Within r2SCAN, Sn at the (11-24)[1-100] symmetric tilt grain boundary in hcp Ru (one solute atom per 0.65 nm²) (remark: not checked against measurements; the host has moments that may be an artifact) is found to have a free-surface segregation energy from a substitutional site in bulk Ru (negative if bound) (solute at its most stable site on either fracture surface) of -3.16 eV. Within r2SCAN, Ti at the Ru(0001)/N-terminated WC-type TaN(0001) coincidence interface (1.01 nm² of interface per solute atom, surface cell ratio 16:13, relative rotation 13.9°, residual TaN strain 2.2% / 2.2%) (remark: not checked against measurements; an idealized interface, with no sites tried inside the TaN; the fracture surfaces are metastable) is found to have a free-surface segregation energy from a substitutional site in bulk Ru (negative if bound) (solute on the Ru fracture surface) of -0.54 eV. palladium at the coincidence-lattice interface of ruthenium (0001) with the titanium-terminated (111) face of TiN (1.01 nm² of interface per solute atom, surface cell ratio 16:13, relative rotation 13.9°, residual TiN strain 0.3% / 0.3%) was studied in r2SCAN (remark: not checked against measurements; an idealized interface, with no sites tried inside the TiN; the conductor would break within itself first), where its free-surface segregation energy from a substitutional site in bulk Ru (negative if bound) (solute on the TiN fracture surface) equals -1.31 eV.